Calculated properties

Crystal	Symmetry	System	Method	Remark	Result
orthorhombic LuLa3Mg2O8	Amm2	-	DD-RSH-CAM	-	theoretical band gap 5.1 eV
tetragonal OsK3S4	I4/mmm	-	DFT (r2SCAN)	-	density 3.391 g/cc; mean nearest-neighbour (NN) spacing 2.631 Å; length of lattice vector a 7.676 Å; c lattice constant 7.244 Å; average distance from the K site to its first coordination shell 3.351 Å
tetragonal TiZr4C4	I4/m	-	HISS+SOC	-	density of states N(E) averaged over approximately EF ± 0.2 eV 0.242 states/eV per atom
cubic PdRb2H6	Fm-3m	+0.5% biaxial strain in the (001) plane	MGGAC	-	theoretical band gap 4.3 eV
Zr2TiPt4Si4	Immm	+2.4% uniaxial strain along [010]	DFT (r2SCAN)	-	density of states N(E) averaged over approximately EF ± 0.4 eV 0.346 states/eV per atom; E(ε) − E(0) 6.613 meV per atom; axial stress under uniaxial loading (tensile positive) 5.466 GPa
cubic ZnCsF3	Pm-3m	-	DFT (PBEsol)	-	formation energy per atom -2.5 eV/atom
InGa2B3As6	P3m1	-	PET-OMat-S (machine-learned potential)	-	single-crystal elastic constant C44 34.31 GPa; Poisson's ratio (Voigt–Reuss–Hill average) 0.273; empirically predicted hardness HV 6.173 GPa; longitudinal wave velocity of the polycrystalline aggregate 4.980 km s⁻¹; shear sound speed (polycrystalline) 2.781 km s⁻¹; elastic-constant Debye temperature TD 343.8 K
C8H6F3NO	P-1	at 4.5 GPa	HSE06+D3(BJ)	-	lowest zone-center optical phonon frequency (negative if imaginary) 61.82 cm-1
rhombohedral Bi2PdSrO6	R3	-	DFT (PBEsol)	doubtful	average electronic part of the relative permittivity 8.079; static refractive index n(0) averaged over directions 2.842
tetragonal ZnSn3Cu2O6	P4mm	-	rVV10	-	mean atomic volume 15 A^3/atom
orthorhombic PdK2S2	Cmc2_1	-	DFT (PBEsol)	-	formation energy per atom -0.9 eV/atom
monoclinic Sn3Si3C4Ge2	Cm	-1.6% biaxial strain in the (001) plane	DFT (r2SCAN)	-	longest C–X distance (X = first-shell neighbor) 2.349 Å; out-of-plane strain normal to (001) 0.842 %
trigonal V3HfS5Te3	P3m1	-	r2SCAN+D3(BJ)	-	density 5.727 g/cc; mean nearest-neighbour (NN) spacing 2.497 Å; length of lattice vector a 3.377 Å; c lattice constant 25.67 Å; mean distance between the hafnium site and the 3 closest atoms 2.467 Å
orthorhombic InZn5Sc6	Cmmm	on the lattice of Sc6Zn5Al	DFT (r2SCAN)	-	density of states N(E) averaged over approximately EF ± 0.4 eV 0.690 states/eV per atom
In8P7Sb	P-4m2	on the lattice of In8As7Sb	evGW0@r2SCAN	-	theoretical band gap 0.4 eV
orthorhombic Si2C3	Imma	+1.6% biaxial strain in the (010) plane	r2SCAN+D3(BJ)	doubtful: the k-mesh, or the interpolation on it, may be too coarse	density of states N(E) averaged over approximately EF ± 0.2 eV 0.208 states/eV per atom